DFT results

Q: What does PBE0 give for cubic perovskite LiBaF3 (remark: of the electrons alone, at long wavelengths)?
A: The optical refractive index is 1.56 and the birefringence magnitude is 0.000.
In experiments on LiBaF3 (Pm-3m), the refractive index is 1.64 (at 193 nm).